DFT results

Ba₂TbInSe₅ (space group Cmc2₁) / r²SCAN+rVV10 / electrons per atom (filled shells, Se 4p) 4.9 / band centre from the valence band top (filled shells, Se 4p) -1.59 eV
Ti₃CrCo₂ (space group P4/mmm) / r2SCAN / electrons per atom (filled shells, Ti 3d) 2.9 / band centre from the Fermi level (filled shells, Ti 3d) -1.99 eV / electrons per atom (filled shells, Cr 3d) 5.2 / band centre from the Fermi level (filled shells, Cr 3d) -1.72 eV / electrons per atom (filled shells, Co 3d) 7.8 / band centre from the Fermi level (filled shells, Co 3d) -2.43 eV
Mg₅Pd (space group P-62m) / r2SCAN / electrons per atom (filled shells, Pd 4d) 9.7 / band centre from the Fermi level (filled shells, Pd 4d) -2.97 eV
Fr₂SnP₂ (space group Ibam) / r²SCAN+rVV10 / electrons per atom (filled shells, Sn 5s) 1.3 / band centre from the valence band top (filled shells, Sn 5s) -7.79 eV / electrons per atom (filled shells, Sn 5p) 2.3 / electrons per atom (filled shells, P 3p) 4.2 / band centre from the valence band top (filled shells, P 3p) -1.59 eV